DFT results

HgMg3Se4 [P-43m, cubic] / r2SCAN / mean electron mass 0.17 m_e
Cu3V [Pm-3m, cubic] / WC / density of states within about 0.2 eV of the Fermi level 0.679 states/eV per atom / mean Fermi velocity 3.506 10⁵ m/s / spin polarisation near the Fermi level -11.01 % / largest spin moment on one atom 2.063 μB
AgHBrI [Pm, monoclinic] / LDA (remark: doubtful) / hole mass (harmonic mean over directions) 0.501 m_e
HgCdMn2S3Se [Pm, monoclinic] / PBEsol (remark: not the ground state) / shear modulus (Hill average) 15.14 GPa / Young's modulus (Hill average) 41.95 GPa / largest spin moment on one atom 4.211 μB / Poisson's ratio (Hill average) 0.385 / longitudinal speed of sound in a polycrystal 3.932 km/s / transverse speed of sound in a polycrystal 1.698 km/s
Mg4Co2Fe [I4/mmm, tetragonal] / BEEF-vdW / calculated band gap 0.0 eV
NbWC [P-3m1, trigonal] / PBEsol / volume 13 Å³/atom
Al2GaInP4 [P-42m, tetragonal], [001] axis strained uniaxially by +1.6% / LDA / calculated smallest direct gap 1.385 eV
Mg2CdZnO4 [I-42m], +0.8% biaxial strain in the (001) plane / r2SCAN+D3(BJ) / volume 13 Å³/atom